Computed values

Calculations on orthorhombic PtSbTe (Pmn2_1) with HSE06 yield an E_form of -0.49 eV/atom.
Calculations on hexagonal scandium copper silicide (ScCuSi) (P6_3/mmc) with LDA yield an E_form of -0.68 eV/atom.
Calculations on tetragonal V-Ni compound V2Ni3 (I4/mmm) (with the lattice vectors of V2Pd3) with r2SCAN+rVV10 yield an average DOS within approximately ±0.2 eV of the Fermi level of 1.251 states/eV per atom.
With PET-OMat-S+D3(BJ) (machine-learned potential), we obtain for trigonal HfSn4S6Se4 (P3m1) a softest optical mode frequency at q = 0 (negative if unstable) of 14.50 cm-1.
Calculations on rhombohedral calcium lanthanum selenide (CaLaSe2) (R-3m) with SevenNet-l3i5 (machine-learned potential) yield a C44 of 40.79 GPa, a Poisson's ratio (Hill) of 0.293, a longitudinal sound velocity vl (polycrystalline) of 4.206 km s⁻¹, a polycrystalline transverse sound velocity of 2.277 km s⁻¹ and an elastic-constant Debye temperature TD of 250.9 K.
With SOGGA, we obtain for cubic Co6In2CN (Fm-3m) an E_form of -0.13 eV/atom.
Calculations on cubic Li-Sc-Ni-Sn compound LiScNiSn (F-43m) with WC yield an E_form of -0.64 eV/atom.
Calculations on Ga2Al2AsBi3 (P3m1) with HSE06 (remark: doubtful: it includes the strain energy of another functional's geometry) yield an E_form of -0.08 eV/atom.
Calculations on tetragonal copper cobalt palladium arsenide (CuCoPd2As2) (P-4m2) with r2SCAN yield a calculated density of 9.332 g/cm3, an avg. NN distance rNN of 2.439 Å, a cell length a of 3.749 Å, a cell parameter along the c axis of 6.141 Å and an average nearest-neighbor distance at the 12-coordinate Cu site of 2.636 Å.
With HSE06, we obtain for AlSiP (P3m1) (-3% biaxial strain in the (0001) plane) a calculated minimum vertical band gap of 2.888 eV.
With OFR2, we obtain for Mg2Zn4Se3Te3 (P3m1) a cell volume per atom of 26.3 A^3/atom.
With PBEsol, we obtain for SrSnTeO6 (P312) a polarization-averaged long-wavelength refractive index of 1.877 and a double refraction (ne − no) of -0.187.
Calculations on tetragonal Ge3Si2C (I-4m2) (+0.5% isotropic strain within the (001) plane) with HSE06 (remark: doubtful) yield a calculated minimum vertical band gap of 0.217 eV.
With r2SCAN, we obtain for monoclinic Y4PSbBi2 (P2/m) a calculated density of 6.666 g/cm3, an avg. NN distance rNN of 3.005 Å, a cell length a of 7.508 Å, a cell length b of 4.317 Å, a cell parameter along the c axis of 7.540 Å and a cell angle beta (conventional cell) of 109.2 °.
With r2SCAN, we obtain for CdGaAsSe (R3m) (on the lattice of CdInAsSe) a calculated band gap of 0.00 eV.
With r2SCAN, we obtain for orthorhombic Mg-Cu-Al compound MgCuAl (Imma) (under an applied pressure of 10 GPa) an average DOS within approximately ±0.2 eV of the Fermi level of 0.191 states/eV per atom.
With r2SCAN, we obtain for tetragonal Ti-W-Zn compound Ti3WZn2 (P4/mmm) a cell length a of 3.185 Å, a cell parameter along the c axis of 9.242 Å, a calculated density of 8.114 g/cm3, an avg. NN distance rNN of 2.718 Å and an average nearest-neighbor distance around Ti (CN = 8) of 2.729 Å.
Calculations on pyrite-type SiN2 (+1.5% strain applied along the [110] axis) with r2SCAN+D3(BJ) yield a cell volume per atom of 7.3 A^3/atom.
Calculations on hexagonal rhenium gallium carbide (Re2GaC) (P6_3/mmc) with PET-OMat-S (machine-learned potential) yield an E_form of 0.29 eV/atom.
With PBEsol, we obtain for tetragonal magnesium lanthanum silicide (Mg4LaSi3) (P4/mmm) a C33 of 112.8 GPa, a C44 of 35.35 GPa, a Poisson's ratio (Hill) of 0.242, a longitudinal sound velocity vl (polycrystalline) of 6.090 km s⁻¹, a polycrystalline transverse sound velocity of 3.551 km s⁻¹ and an elastic-constant Debye temperature TD of 425.2 K.
With WC, we obtain for tetragonal strontium gold telluride (SrAu2Te2) (I4/mmm) (remark: doubtful: it includes the strain energy of another functional's geometry) an E_form of -0.51 eV/atom.
Calculations on orthorhombic zirconium nitride (Zr4N3) (Cmmm) with vdW-DF2 yield an E_form of -1.69 eV/atom.
Calculations on cubic Zr-Au-Cu compound ZrAuCu4 (F-43m) (+1.6% isotropic strain within the (111) plane) with PET-MAD-S 1.6 (machine-learned potential) yield a cell volume per atom of 14.0 A^3/atom.
Calculations on orthorhombic ordered Ge0.125Si0.875 (Pmm2) with r2SCAN yield a polycrystalline transverse sound velocity of 4.977 km s⁻¹ and an elastic-constant Debye temperature TD of 599.3 K.